Computed values

1. CoRhFeSi in F-43m, no. 216, uniaxial [001] strain of +2%: HSE12s density of states within about 0.2 eV of the Fermi level 0.121 states/eV per atom, spin polarisation near the Fermi level 99.99 %, largest spin moment on one atom 3.697 μB, energy relative to the unstrained cell 2.650 meV/atom, uniaxial stress, positive in tension 3.522 GPa
2. BiHgNa2 in Cmcm, no. 63: PBEsol (remark: doubtful) density of states within about 0.2 eV of the Fermi level 0.306 states/eV per atom